- interstitial H near the interface of amorphous Al2O3 on ZnO(11-20), 5.5 Å deep on the ZnO side of interface 1, q = +1 bonds to 1 O, q = -1 bonds to 3 Zn: TASK (remark: one site in one model; shallow levels aren't counted) stable charge state at the VBM of ZnO 1 e, stable charge q at the ZnO conduction-band edge Fermi level position -1 e